formula & system & theory & remark & Zn 1s XPS binding energy shift (initial-state approximation) referenced to the mean of all Zn sites in the defect-free film [eV] & initial-state chemical shift of the Zn 1s XPS binding energy from the same atom's defect-free value [eV] \\
\hline
amorphous InGaZnO4 & Zn atom (bonded to 4 O; 2.83 Å from the defect) at interstitial H (charge -1; as a hydroxyl; nearest metals Ga at 2.5 Å, In at 2.6 Å, Zn at 2.8 Å, Zn at 2.9 Å and In at 3.1 Å) & r²SCAN & not checked against measurements; a learned potential made the glass; it may ionize in a larger cell; metals trap two of the electrons, and in HSE06 such forms are almost never as stable as charge +1; without the cell's charged background, about 0.2 eV higher per unit of positive charge; with the core hole its sign may differ & -0.33 & 0.19 \\